Calculated properties

crystal  system  theory  remark  result
clean β-Si₃N₄(0001) surface  F atom (in F4Mo; bonded to Mo; F-Mo 1.83 Å; one of 2 alike) of reacted MoF6 (split into F3Mo (on N) and 3 × F (on Si)), at a coverage of 0.67/nm²  r2SCAN ΔSCF on r2SCAN+rVV10 geometries  not checked against measurements; the surface is metastable, as it has a lower form; other products may be lower  initial-state part of the F 1s shift (relative to F bonded to Mo in gaseous MoF6) -0.17 eV
Si0.5Ge0.5(100), with OH on each dimer's Si and H on its Ge, on alternate sides of the row  F atom (in F5W; bonded to W; accepting an H bond from O; one of 5 alike) of the adsorbed product of the step O-H* + WF6 → O-WF5* + HF, coverage 0.82 per nm²  r2SCAN ΔSCF on r2SCAN+rVV10 geometries  not checked against measurements; one random arrangement of the alloy; the product may have lower forms  initial-state part of the F 1s shift (relative to F bonded to W in gaseous WF6) -1.39 eV